Simulation summary

monoclinic BiIn3Se6 (space group P21/m, #11), Hf-for-Bi substitution, 1 out of 4
functional: HSE06+D3(BJ)
energy of substitution: -2.1 eV

tetragonal RuIr6Ga (space group P4/mmm, #123), Zn-for-Ga substitution, 1 out of 4
functional: HSE06 hybrid DFT
remark: doubtful: it includes the strain energy of another functional's geometry
energy of substitution: 0.7 eV

tetragonal Ba2Au4Ga3Sb (space group P-4m2, #115), Sn-for-Sb substitution, 1 out of 4
functional: HSE06 hybrid DFT
energy of substitution: 0.0 eV

rhombohedral LaGaO3 (space group R-3c), H substituting for O, 1 in 18
functional: HSE06 hybrid DFT
energy of substitution: 5.9 eV

trigonal ordered Mg0.5Cd0.5S0.75Te0.25 (space group P3m1, #156), Se-for-Te substitution, 1 out of 4
functional: vdW-DF-cx
remark: doubtful: it includes the strain energy of another functional's geometry
energy of substitution: -0.7 eV

orthorhombic Y2Cu3InGa4 (space group C222, #21), Al-for-Ga substitution (site 1 of 3), 1 out of 12
functional: DFT (PBEsol)
energy of substitution: 0.0 eV

CuAu-ordered CuInS2 (space group P-4m2, #115), Fe-for-In substitution, 1 out of 8
functional: HSE06 hybrid DFT
energy of substitution: 0.4 eV

orthorhombic ordered HgS0.25Se0.75 (space group Pmm2, #25), P-for-Se substitution (site 1 of 2), 1 out of 12
functional: TM
remark: doubtful: it includes the strain energy of another functional's geometry
energy of substitution: 1.2 eV